Calculations on ZnInGaSe₄ in I4̄, tetragonal with DD-r²SCANH with spin-orbit coupling yield a calculated energy gap of 2.35 eV.
Calculations on YRh2B2C in I4/mmm with r²SCAN yield a density ρ of 7.42 g/cm3, a cohesive energy per atom of 6.51 eV per atom and a N(EF) of 0.335 per eV per atom.
Calculations on Cs₂LiTl₂Cl₅ in I4̄m2, tetragonal with r²SCAN+rVV10 yield an enthalpy of formation of -1.82 eV per atom.
With HSE, we obtain for PbBrF in P4/nmm, tetragonal an optical dielectric constant of 4.52, a wavenumber of the softest optical phonon of 29 1/cm and a maximum phonon frequency ω_max of 343 1/cm.